Calculated properties

## AcZnAsO (space group P4/nmm), (100) surface, 6.2 Å film
HSEsol results
calculated band gap: 1.15 eV

## zirconium palladium silicide (Zr2PdSi2) (space group Immm)
PBEsol results
E_form: -1.02 eV atom⁻¹

## RbAg2PS2Se2 (space group C2), Zn substituting for Ag, 1 in 8
HSE06 results
calculated largest Eg near the Fermi energy: 0.997 eV
calculated HOMO-LUMO energy gap ΔEHL: 0.997 eV
net spin magnetic moment per cell: 1 μ_B
largest single-site spin moment (m_max): 0.291 μ_B

## Ta7Mo intermetallic (space group R-3m), (11-20) facet, thickness t = 4.6 Å
r2SCAN results
specific surface energy: 2.65 J m⁻²